With HISS, we obtain for interstitial O near the SiO2/4H-SiC interfaces on both polar faces (4.9 Å into the 4H-SiC from interface 2 (4H-SiC C face (000-1) against SiO2), q=+2 bonding 1 C + 2 Si, q=-2 bonding 3 Si) (remark: one site in one model; a metastable level in HSE06; the same calculation in HSE06 missed its lab check) a (-1/-2) charge transition level above the VBM of 4H-SiC of 2.47 eV.